DFT results

At the hybrid DFT (HSE06) level, a sheet of BiSbTe3 (space group P2/m) (1 layer) shows a computed band gap of 1.20 eV.
As measured, bulk GeO2 (hexagonal, quartz type, P3121) has a band gap of 6.6 eV. According to WC, a quartz-type germania(0001) slab (5.6 Å film) has a computed band gap of 1.81 eV.